First-principles data

We ran r²SCAN on triclinic AlBGa2N8Sc4 [#1] and found that its density is 4.443 g/cm³, its mean distance to the nearest neighbour is 1.864 Å, its lattice constant a is 5.548 Å, its lattice constant b is 5.993 Å, its lattice constant c is 6.149 Å and its mean distance from Al to its 6 nearest neighbours is 2.222 Å.
We ran rev-vdW-DF2 on the (110) surface of HfTi2Se [Cmcm] (9.9 Å film) (remark: doubtful: it includes the strain energy of another functional's geometry) and found that its surface energy is 2.13 J/m².
When trigonal intermetallic CoPtCu4 (10-10) [#164] (13.5 Å film) is calculated with GGA-PBEsol, the surface energy is 1.85 J/m².
We ran DFT-LDA on Ca substituting for Sr (4-fold site) in SrHfO3 [Cmcm] (1 in 8) (remark: doubtful: it includes the strain energy of another functional's geometry) and found that its substitution energy is 0.12 eV.
We ran r²SCAN on a (100) slab of intermetallic Fe4Pt2Pd2Ni (about 11 Å thick (on the ordered crystal's own axes)) and found that its density of states within about 0.2 eV of the Fermi level is 0.695 states/eV per atom, its spin polarisation near the Fermi level is -50.76 % and its largest spin moment on one atom is 3.231 μB.
When Hf7TaC6N2 [Cm] is calculated with HSE, the density of states within about 0.4 eV of the Fermi level is 0.174 states/eV per atom.
We ran r²SCAN+SOC on orthorhombic intermetallic TaNb2Mo3 [#51] and found that its density of states within about 0.4 eV of the Fermi level is 0.729 states/eV per atom.
When hexagonal HIOSr [#186] is calculated with GGA-PBEsol, the volume is 21.9 Å³ per atom.
We ran GGA-PBEsol on Ag substituting for Zn (site 4 of 4) in MgZn2O3 [P3m1] (1 in 16) and found that its substitution energy is 3.95 eV.
When orthorhombic lanthanum nickel germanide LaNiGe2 (001) [#62] (5.2 Å film) is calculated with GGA-PBEsol, the work function is 3.71 eV.
We ran WC on a neutral O vacancy (V_O) (site 1 of 3) in orthorhombic MgO4S [#31] (24-atom cell, from the pure elements) (remark: doubtful: it includes the strain energy of another functional's geometry) and found that its defect formation energy is 2.73 eV.
When a Pb atom occupying a Pd lattice site (Pb_Pd) in tetragonal intermetallic TaPd [#129] (1 in 16) is calculated with HSE (remark: doubtful: it includes the strain energy of another functional's geometry), the substitution energy is 2.36 eV.
When tetragonal ordered Cs0.5K0.5AgF3 [#97] is calculated with SevenNet-l3i5 (machine-learned potential) (remark: doubtful), the bulk modulus is 52 GPa.
We ran GGA-PBEsol on Y substituting for Hf in HfNiP [Pnma] (1 in 8) and found that its substitution energy is 0.18 eV.
When a neutral H interstitial in LaIrCu [C2/m] (36-atom cell) is calculated with optPBE-vdW, the density of states within about 0.4 eV of the Fermi level is 0.524 states/eV per atom.
When neutral interstitial Be (Be_i) in monoclinic BeS3Se3Zn5 [#8] (36-atom cell) is calculated with HSE, the largest shift of a host atom is 1.467 Å.
We ran r²SCAN on a Mn atom occupying a Pt lattice site (Mn_Pt) in orthorhombic hafnium platinum silicide HfPtSi [#62] (1 in 8) and found that its net spin moment of the cell is 2.979 μB and its largest spin moment on one atom is 3.086 μB.
When tetragonal intermetallic Mg3Sc4Hf (110) [#123] (11.4 Å film) is calculated with HSE, the calculated band gap is 0.00 eV.
When a neutral Pt vacancy (V_Pt) in cubic intermetallic MoCo4Pt [#216] (24-atom cell, from the pure elements) is calculated with r²SCAN-L (remark: doubtful: it includes the strain energy of another functional's geometry), the defect formation energy is 2.79 eV.
When Ti substituting for Rh (12-fold site) in Rh2Al5 [P63/mmc] (1 in 8) is calculated with r²SCAN+SOC, the substitution energy is 2.95 eV.
We ran r²SCAN on monoclinic CN5Nb4Ta2 (100) [#12] (16.9 Å film) and found that its mean distance to the nearest neighbour is 2.163 Å, its distance between the film's outermost nuclei is 15.39 Å and its shortest distance between two atoms is 2.033 Å.
When neutral antisite Fe on the Pt sublattice (Fe_Pt) (next to 2 Fe, 7 Pd and 3 Pt) in monoclinic intermetallic Fe2Pt5Pd5 [#12] (36-atom cell, from the pure elements) is calculated with r²SCAN, the defect formation energy is -0.21 eV.
We ran HSE on a neutral W-on-Fe antisite in V2WFe [Fm-3m] (32-atom cell, from the pure elements) (remark: doubtful: it includes the strain energy of another functional's geometry) and found that its defect formation energy is -1.04 eV.
When a (001) slab of calcium lanthanum selenide Ca4LaSe5 (about 15 Å thick ({100} on the underlying cubic axes)) is calculated with GGA-PBEsol, the work function is 2.83 eV.